{"compound": "tetragonal TiAlN2(001) [rock salt (100)] with an orthorhombic scandium monogermanide (010) overlayer", "method": "r2SCAN+rVV10", "work of separation [J/m²]": 1.61, "shortest distance across [Å]": 2.42, "contact potential [eV]": 1.37}
{"compound": "tetragonal InGaP2(112) [zincblende (110)] with a cubic lutetium oxide (110) overlayer", "method": "r2SCAN+rVV10", "work of separation [J/m²]": 0.80, "shortest distance across [Å]": 1.92, "interface dipole [eV]": -1.75}
{"compound": "C2/m MgV2O6(001) on Cmc21 Zn2PN3(100)", "method": "r2SCAN+rVV10", "work of separation [J/m²]": 0.71, "shortest distance across [Å]": 1.90, "interface dipole [eV]": -0.38}
{"compound": "P42/n Hf3Ge(110) on P63/mmc Mg(0001)", "method": "r2SCAN+rVV10", "work of separation [J/m²]": 2.37, "shortest distance across [Å]": 2.97, "contact potential [eV]": 0.02}
{"compound": "hexagonal tungsten carbide (10-10) with a rhombohedral PdCoO2(01-15) overlayer", "method": "r2SCAN+rVV10", "work of separation [J/m²]": 3.46, "shortest distance across [Å]": 1.45, "contact potential [eV]": -1.10}
{"compound": "trigonal zirconium diselenide (0001) with an orthorhombic yttrium fluoride (101) overlayer", "method": "r2SCAN+rVV10", "work of separation [J/m²]": 0.25, "shortest distance across [Å]": 2.98, "interface dipole [eV]": 0.25}
{"compound": "RuAl(110) on TaB(101) (CrB structure)", "method": "r2SCAN+rVV10", "work of separation [J/m²]": 4.22, "work of adhesion (at most twice the metal's surface energy) [J/m²]": 4.22, "contact angle [degrees]": 56, "spacing [Å]": 1.79}
{"compound": "NiAl(110) on ZrO2(210) (polar orthorhombic hafnia structure)", "method": "r2SCAN+rVV10", "remark": "this method failed a lab check: a work of adhesion's change between two substrates", "work of separation [J/m²]": 1.15, "work of adhesion (at most twice the metal's surface energy) [J/m²]": 1.15, "contact angle [degrees]": 115}
{"compound": "tetragonal zirconia(101) with an indium monoselenide (0001) (P63/mmc) overlayer", "method": "r2SCAN+rVV10", "work of separation [J/m²]": 0.29, "shortest distance across [Å]": 3.15, "interface dipole [eV]": 0.00}
{"compound": "Ir(111) on MoB2(10−14) (rhombohedral MoB2 structure)", "method": "r2SCAN+rVV10", "work of separation [J/m²]": 4.03, "work of adhesion (at most twice the metal's surface energy) [J/m²]": 4.03, "spacing [Å]": 1.94}
{"compound": "cubic lanthanum aluminate (100) with a tetragonal tin monoxide (001) overlayer", "method": "r2SCAN+rVV10", "work of separation [J/m²]": 0.69, "shortest distance across [Å]": 2.12, "interface dipole [eV]": 1.36}
{"compound": "tetragonal silver aluminum selenide (101) with an orthorhombic platinum digermanide (101) overlayer", "method": "r2SCAN+rVV10", "remark": "this method failed a lab check: work of separation", "work of separation [J/m²]": 1.04}
{"compound": "Pnma NaMgF3(001) on P-4m2 CdZnTe2(100) [zincblende (110)]", "method": "r2SCAN+rVV10", "work of separation [J/m²]": 0.34, "shortest distance across [Å]": 1.98, "interface dipole [eV]": -0.43}
{"compound": "cubic SnF3(100) with a tetragonal iron palladium (001) overlayer", "method": "r2SCAN+rVV10", "remark": "this method failed a lab check: work of separation", "work of separation [J/m²]": 1.93}
{"compound": "Pm-3m NdCd(110) on P-4m2 InGaSb2(100) [zincblende (110)]", "method": "r2SCAN+rVV10", "remark": "this method failed a lab check: work of separation", "work of separation [J/m²]": 1.51}
{"compound": "lanthanum aluminate (10−10)–rhenium(0001) interface", "method": "r2SCAN+rVV10", "remark": "this method failed a lab check: a work of adhesion's change between two substrates", "work of separation [J/m²]": 1.18, "work of adhesion (at most twice the metal's surface energy) [J/m²]": 1.18, "contact angle [degrees]": 129}
{"compound": "cubic calcium pyroniobate (110) with a monoclinic dicopper tin trisulfide (010) overlayer", "method": "r2SCAN+rVV10", "work of separation [J/m²]": 0.86, "shortest distance across [Å]": 2.04, "interface dipole [eV]": 0.56}
{"compound": "I4/mmm Y2BiO2(001) on Fd-3m MgRh2O4(100)", "method": "r2SCAN+rVV10", "remark": "this method failed a lab check: work of separation", "work of separation [J/m²]": 3.63}
{"compound": "monoclinic scandium tantalate (010) with an orthorhombic AlGaN2(010) [wurtzite (10-10)] overlayer", "method": "r2SCAN+rVV10", "work of separation [J/m²]": 1.86, "shortest distance across [Å]": 1.98, "interface dipole [eV]": 0.46}
{"compound": "monoclinic strontium dialuminate (100) with a tantalum nitride (10-10) (P-6m2) overlayer", "method": "r2SCAN+rVV10", "remark": "this method failed a lab check: work of separation", "work of separation [J/m²]": 0.77}
{"compound": "tetragonal Cu2ZnGeTe4(001) with a tetragonal TiAlN2(001) [rock salt (100)] overlayer", "method": "r2SCAN+rVV10", "remark": "this method failed a lab check: work of separation", "work of separation [J/m²]": 1.74}
{"compound": "cubic tin telluride (100) with an orthorhombic calcium scandate (001) overlayer", "method": "r2SCAN+rVV10", "work of separation [J/m²]": 0.71, "shortest distance across [Å]": 2.15, "interface dipole [eV]": -0.56}
{"compound": "orthorhombic gadolinium aluminate (110) with an indium monoselenide (0001) (P63/mmc) overlayer", "method": "r2SCAN+rVV10", "work of separation [J/m²]": 0.34, "shortest distance across [Å]": 3.04, "interface dipole [eV]": -0.08}
{"compound": "cubic gallium nitride (110) with a cubic YAg(110) overlayer", "method": "r2SCAN+rVV10", "remark": "this method failed a lab check: work of separation", "work of separation [J/m²]": 2.44}
{"compound": "monoclinic bismuth diselenide (10-1) with a cubic LaMg2(100) overlayer", "method": "r2SCAN+rVV10", "remark": "this method failed a lab check: work of separation", "work of separation [J/m²]": 2.80}
{"compound": "Cmcm SrSn(010) on Ia-3 Sc2O3(110)", "method": "r2SCAN+rVV10", "remark": "this method failed a lab check: work of separation", "work of separation [J/m²]": 1.16}
{"compound": "gallium nitride (11−20)–copper(111) interface", "method": "r2SCAN+rVV10", "remark": "this method failed its lab check", "work of separation [J/m²]": 1.82, "work of adhesion (at most twice the metal's surface energy) [J/m²]": 1.82, "contact angle [degrees]": 91}
{"compound": "Pm-3m ScPt3(100) on I4/mcm CsN3(110)", "method": "r2SCAN+rVV10", "remark": "this method failed a lab check: work of separation", "work of separation [J/m²]": 0.30}
{"compound": "orthorhombic SrN6(011) with a cubic lithium zinc nitride (110) overlayer", "method": "r2SCAN+rVV10", "work of separation [J/m²]": 0.54, "shortest distance across [Å]": 2.02, "interface dipole [eV]": -0.19}
{"compound": "orthorhombic TaNi3(010) with an orthorhombic tungsten ditelluride (001) overlayer", "method": "r2SCAN+rVV10", "work of separation [J/m²]": 1.79, "shortest distance across [Å]": 2.44, "contact potential [eV]": -0.15}
{"compound": "Pmmn Cu3Ge(100) on 4H SiC(10-10)", "method": "r2SCAN+rVV10", "remark": "this method failed a lab check: work of separation", "work of separation [J/m²]": 2.57}
{"compound": "orthorhombic molybdenum trioxide (100) with a monoclinic tantalum diantimonide (10-1) overlayer", "method": "r2SCAN+rVV10", "remark": "this method failed a lab check: work of separation", "work of separation [J/m²]": 0.47}